[DFT (r2SCAN)] RhNi3Cu4 (I4/mmm), at 15 GPa: total magnetic moment per atom = 0.25 μ_B/atom
[PBE+U] SrCoInF₇ (#15): total magnetic moment per atom = 0.00 μ_B/atom
[AM05] Co₂Pt₂PdNi (#99), under biaxial strain of +1.5% in the (001) plane: total magnetic moment per atom = 0.96 μ_B/atom
[DFT (LDA)] CsCl-type CoSi, ferromagnetic order: total magnetic moment per atom = 0.26 μ_B/atom
[rMGGAC] Co7Pt (Fm-3m), +3% biaxial strain in the (001) plane (remark: doubtful: the cells may be in different spin or electronic states, so their differences needn't come from the stated change): total magnetic moment per atom = 1.72 μ_B/atom
[hybrid DFT (HSE06)] UCo₅Si₃ (#123), under biaxial strain of +2.25% in the (001) plane: total magnetic moment per atom = 0.92 μ_B/atom
[vdW-DF2] Sc3Zr3MnSb2 (P-62m), at 1 GPa (remark: doubtful: the result may owe much to the strain of another method's geometry): total magnetic moment per atom = 0.00 μ_B/atom
[PBEsol+SOC] fluorite AmO₂, +2.25% (001) biaxial strain, out-of-plane dimension fixed: total magnetic moment per atom = 1.55 μ_B/atom
[PBEsol+SOC] CrMoN₂ (#123), at 9 GPa: total magnetic moment per atom = 0.45 μ_B/atom
[DFT (r2SCAN)] Na₂LiFeH₆ (#164), uud spin arrangement: total magnetic moment per atom = 0.03 μ_B/atom
[HSEsol] GdCu₂ (#74), under biaxial strain of -1.5% in the (001) plane: total magnetic moment per atom = 2.48 μ_B/atom
[PBEsol+SOC] Ba₂GdSbO₆ (#123), ordered, space group P4/mmm, 67% unlike pairs: total magnetic moment per atom = 0.70 μ_B/atom
[hybrid DFT (HSE06)] OsS₂Br₁₂ (#12), constrained to the OsSe₂Br₁₂ lattice: total magnetic moment per atom = 0.13 μ_B/atom
[DFT (LDA)] AlB2-type CrB2 (P6/mmm), +1% uniaxial strain along [0001]: total magnetic moment per atom = 0.00 μ_B/atom
[rev-vdW-DF2] HfZrVS₆ (#156): total magnetic moment per atom = 0.11 μ_B/atom
[HSE12] YFeCd₅ (#123), +1.6% (110) biaxial strain, out-of-plane dimension fixed (remark: not the ground state): total magnetic moment per atom = 0.00 μ_B/atom
[DFT (PBEsol)] Pb₃HfTiMnO₉ (#156): total magnetic moment per atom = 0.20 μ_B/atom
[TPSS] Sr3Mo2Se7 (I4/mmm): total magnetic moment per atom = 0.27 μ_B/atom
[rVV10] Fe₇Ru (#225): total magnetic moment per atom = 2.07 μ_B/atom
[BLYP] Ba₂FeTaO₆ (#123), under biaxial strain of -1.6% in the (001) plane (remark: not the ground state): total magnetic moment per atom = 0.42 μ_B/atom
[DFT (r2SCAN)] Ir₃Fe₃Cu₂ (#65): total magnetic moment per atom = 1.45 μ_B/atom
[DFT (r2SCAN)] K2NiF4 (I4/mmm) (remark: not the ground state): total magnetic moment per atom = 0.29 μ_B/atom
[LDA (VWN)] VCuZn₂ (#123) (remark: not the ground state): total magnetic moment per atom = 0.00 μ_B/atom
[DFT (PBEsol)] MnCrAl₆ (#123): total magnetic moment per atom = 0.36 μ_B/atom